DFT results

rhombohedral RbBr₂Cl (#160) / r2SCAN+rVV10 shifted to the HSE06 gap / Abbe number: 14
hexagonal TmPdIn (#189) / r2SCAN meta-GGA / width of hyperbolic range: 0.00 eV
ZrTiC (Pmmn) / r2SCAN meta-GGA / resistivity times mean free path along worst axis: 58.5 ×10⁻¹⁶ Ω m²
Fe4CuZn5 (P4/mmm) / r2SCAN + spin-orbit coupling / magnetic anisotropy constant: -0.076 MJ/m³ / magnetic anisotropy energy: -0.015 meV per magnetic atom
orthorhombic CsGdHgS₃ (#63) / r2SCAN+rVV10 / field gradient Vzz (Hg): -25.5 ×10²¹ V/m² / field gradient's asymmetry (Hg): 0.17 / quadrupole coupling size (Hg): 239 MHz / highest NQR line (Hg): 120 MHz
monoclinic As₂TeSe₂ (#12) / r2SCAN + spin-orbit coupling (remark: The undoped crystal's own electrons and holes change the coefficient by 10 μV/K or more up to 10¹⁸ per cm³ at 600 K and up to 10¹⁹ at 900 K, and the second set's often at heavier doping and lower temperature too. Those values, of which some even have their sign reversed, hang on the gap, and on giving electrons and holes the same relaxation time. r2SCAN usually makes a gap too narrow. HSE06 gives these bands a gap of 0.91 eV) / undoped Seebeck coefficient (300 K): -518 μV/K
orthorhombic CaAuIn₂ (#63) / r2SCAN meta-GGA / field gradient Vzz (Au): -6.36 ×10²¹ V/m² / field gradient's asymmetry (Au): 0.48
rhombohedral Zr₂MnIr₃ (#166) / r2SCAN + spin-orbit coupling / orbital moments (spins along [0.50 1 −0.39], Zr): -0.008 μB / orbital moments (spins along [0.50 1 −0.39], Mn): 0.052 μB / orbital moments (spins along [0.50 1 −0.39], Ir): 0.000 μB / orbital moments (spins along a, Zr): -0.010 μB / orbital moments (spins along a, Mn): 0.084 μB / orbital moments (spins along a, Ir): 0.010 μB
tetragonal Sc₂Ni₉Al (#123) / r2SCAN + spin-orbit coupling / magnetic anisotropy constant: 0.057 MJ/m³ / magnetic anisotropy energy: 0.0056 meV per magnetic atom
monoclinic Ti₂Nb₃Cu₂ (#12) / r2SCAN meta-GGA / Curie Weiss temperature: 204 K
monoclinic K₆Si₂O₇ (#14), carbon-on-oxygen substitution (C_{O}), 2a site, fractional coordinates 0, 0, 0, growth limit where the defect forms most readily / r2SCAN with HSE06 band edges / formation energy with Fermi level at valence band top (charge +1): 1.44 eV
zinc-blende InP, interstitial silicon atom (Siᵢ) / HSE06 hybrid DFT / transition level above valence band (+2/0): 1.26 eV / transition level below conduction band (+2/0): 0.16 eV
monoclinic Zr₄Fe₂Ga₅ (#10) / r2SCAN + spin-orbit coupling / orbital moments (spins along b, Fe): 0.049 μB / orbital moments (spins along [1 0 0.21], Fe): 0.046 μB
tetragonal HgAu₂F₈ (#124) / r2SCAN meta-GGA / field gradient Vzz (Hg): 3.95 ×10²¹ V/m² / field gradient's asymmetry (Hg): 0.00 / quadrupole coupling size (Hg): 36.9 MHz / highest NQR line (Hg): 18.5 MHz / field gradient Vzz (Au): -22.2 ×10²¹ V/m² / field gradient's asymmetry (Au): 0.14
monolayer PbI₂ stacked on monolayer PtTeS / HSE06 with a spin-orbit shift / calculated lower sheet's gap: 1.230 eV / calculated upper sheet's gap: 2.450 eV
orthorhombic TiNb₆V (#65) / r2SCAN meta-GGA / mean spins by Hirshfeld partitioning (V): 1.57 μB